DFT results

When In at the Tl position in AlF₅Tl₂ (#63) (1 in 8) is calculated with DFT-PBEsol, the substitution energy is 0.39 eV.
We ran DFT-HSE06 on Mo at the Al position in Al₂Pd (#225) (1 in 32) (remark: doubtful) and found that its substitution energy is 3.19 eV.
We ran PET-OMAD-S+D3(BJ) (machine-learned potential) on In at the Ge position in stannite Cu₂GeS₄Zn (#121) (1 in 5) and found that its substitution energy is -0.20 eV.
We ran PET-OMat-S (machine-learned potential) on Li substituting for Pt in Pt2Al3 (P-3m1) (1 in 12) and found that its substitution energy is 2.26 eV.
When Pt at the Pb position (site 2 of 2) in O₄Pb₃ (#55) (1 in 12) is calculated with r2SCAN+rVV10, the substitution energy is 2.74 eV.
When Nb at the vanadium position in C₂N₂Ti₃V (#123) (1 in 4) is calculated with optB88-vdW (remark: doubtful: it includes the strain energy of another functional's geometry), the substitution energy is -0.24 eV.
We ran SevenNet-l3i5 (machine-learned potential) on Zn at the Ga position (10-fold site) in FeGa₃Sc (#221) (1 in 18) and found that its substitution energy is 0.16 eV.
When Rh at the P position in Ag₃PS₄ (#31) (1 in 4) is calculated with r2SCAN+SOC, the substitution energy is 1.57 eV.
When Bi at the Ge position in GeNiZr (#129) (1 in 8) is calculated with rMS-RPBEl (remark: doubtful: it includes the strain energy of another functional's geometry), the substitution energy is 1.75 eV.
When Li at the Ni position (next to 4 Fe, 4 Ni and 4 Pt) in CoFe₃Ni₃Pt (#99) (1 in 12) is calculated with PET-OMat-S (machine-learned potential), the substitution energy is -0.15 eV.
We ran DFT-PBEsol on Ta at the vanadium position (site 1 of 4) in Mo₃TiV₈ (#156) (1 in 24) and found that its substitution energy is 0.56 eV.
We ran DFT-PBEsol on Mo at the Cu position in β-CuPd (1 in 16) and found that its substitution energy is -0.02 eV.
When W at the Nb position in InNb₃ (#223) (1 in 24) is calculated with DFT-r2SCAN, the substitution energy is 0.64 eV.
When a Zn substitutional (site 1 of 2) in Al (#213) (1 in 40) is calculated with r2SCAN-L (remark: doubtful: it includes the strain energy of another functional's geometry), the substitution energy is 0.17 eV.
We ran r2SCAN+D3(BJ) on Si at the Al position (site 2 of 7) in Al₇As₄P₃ (#160) (1 in 21) and found that its substitution energy is 2.24 eV.
When Br at the Se position in chalcopyrite AlCuSe₂ (1 in 16) is calculated with SevenNet-0 (machine-learned potential), the substitution energy is 0.47 eV.